## TiIr (space group P4/mmm)
r²SCAN results
(ρλ)_max (worst transport axis): 8.00 ×10⁻¹⁶ Ω m²

## Cr1 Rb1 Se2 (space group R3m)
HSE06 results
theoretical band gap: 1.6 eV

## LiCmTiO4 (space group P4/nmm)
r²SCAN results
effective mass of holes in the a–b plane: 1.5 m0

## Ag1 K1 Np1 Te3 (space group Cmcm)
r²SCAN+rVV10 results
V/N: 32 A^3/atom

## La3 Sc1 Se6 (space group Pnnm)
r²SCAN+rVV10 shifted to the HSE06 gap results
refractive index n along [100] at λ = 589 nm: 3.15
real part of the refractive index for E ∥ b at 589 nm: 3.14
refractive index nc at 589 nm: 3.17

## C1 O3 Zn1 (space group Pnma)
r²SCAN results
theoretical band gap: 4.5 eV

## Hf1 Mg2 Pt3 (space group P-3m1)
r²SCAN results
CIELAB lightness L*: 83
a* (CIELAB colour): 3
colour coordinate b*: 22
C* (CIELAB color): 22

## Ge2 Hf6 Pd1 (space group P-62m)
r²SCAN results
electronic DOS at the Fermi energy: 0.71 per eV per atom